Computed values

| crystal | symmetry | theory | result |
|---|---|---|---|
| Ba6BrGa2I3 | C2/m | HSE | theoretical energy band gap 0.0 eV |
| Al3La2Pd4Sn | P-4m2 | r²SCAN | plasma frequency 4.14 eV; Fermi velocity vF (rms) 4.68 ×10⁵ m/s; electrical resistivity times electron MFP 14.5 ×10⁻¹⁶ Ω m²; plasma frequency along the direction where it is lowest 2.90 eV; maximum plasma frequency 4.64 eV; resistivity scaling figure of merit ρλ for the best axis 11.3 ×10⁻¹⁶ Ω m² |